{"formula": "monoclinic Sr2LaAl2Sb4", "sg": "C2/m", "xc": "r2SCAN+rVV10", "reflectance (450 nm) [%]": 43, "reflectance (550 nm) [%]": 37, "reflectance (633 nm) [%]": 39, "reflectance (650 nm) [%]": 39}
{"formula": "PuNi3-type GdFe3", "xc": "DFT (r2SCAN)", "reflectance (450 nm) [%]": 51, "reflectance (550 nm) [%]": 54, "reflectance (633 nm) [%]": 57, "reflectance (650 nm) [%]": 57}
{"formula": "cubic Ta3Ga2C", "sg": "P4132", "xc": "DFT (r2SCAN)", "reflectance (450 nm) [%]": 49, "reflectance (550 nm) [%]": 54, "reflectance (633 nm) [%]": 59, "reflectance (650 nm) [%]": 58}
{"formula": "orthorhombic CaZn5Ga7", "sg": "Imm2", "xc": "DFT (r2SCAN)", "reflectance (450 nm) [%]": 83, "reflectance (550 nm) [%]": 81, "reflectance (633 nm) [%]": 82, "reflectance (650 nm) [%]": 82}
{"formula": "tetragonal Ba2GaBi5", "sg": "I4mm", "xc": "r2SCAN+rVV10", "reflectance (450 nm) [%]": 58, "reflectance (550 nm) [%]": 57, "reflectance (633 nm) [%]": 58, "reflectance (650 nm) [%]": 58}
{"formula": "tetragonal CaMg2Sn2", "sg": "I4/mmm", "xc": "DFT (r2SCAN)", "reflectance (450 nm) [%]": 49, "reflectance (550 nm) [%]": 56, "reflectance (633 nm) [%]": 55, "reflectance (650 nm) [%]": 54}
{"formula": "WRhIr2", "sg": "Amm2", "xc": "DFT (r2SCAN)", "reflectance (450 nm) [%]": 62, "reflectance (550 nm) [%]": 60, "reflectance (633 nm) [%]": 58, "reflectance (650 nm) [%]": 58}
{"formula": "Sc2Pd5Au", "sg": "Pbam", "xc": "DFT (r2SCAN)", "reflectance (450 nm) [%]": 70, "reflectance (550 nm) [%]": 62, "reflectance (633 nm) [%]": 58, "reflectance (650 nm) [%]": 57}
{"formula": "orthorhombic BaBiP", "sg": "Cmcm", "xc": "r2SCAN+rVV10", "reflectance (450 nm) [%]": 36, "reflectance (550 nm) [%]": 57, "reflectance (633 nm) [%]": 67, "reflectance (650 nm) [%]": 68}
{"formula": "Zr4PdAg", "sg": "Cmmm", "xc": "DFT (r2SCAN)", "reflectance (450 nm) [%]": 60, "reflectance (550 nm) [%]": 60, "reflectance (633 nm) [%]": 64, "reflectance (650 nm) [%]": 64}
{"formula": "tetragonal ZrTa2Nb3", "sg": "P4/mmm", "xc": "DFT (r2SCAN)", "reflectance (450 nm) [%]": 48, "reflectance (550 nm) [%]": 49, "reflectance (633 nm) [%]": 60, "reflectance (650 nm) [%]": 61}
{"formula": "orthorhombic Nb2NiS5", "sg": "Cmcm", "xc": "r2SCAN+rVV10", "reflectance (450 nm) [%]": 40, "reflectance (550 nm) [%]": 40, "reflectance (633 nm) [%]": 43, "reflectance (650 nm) [%]": 43}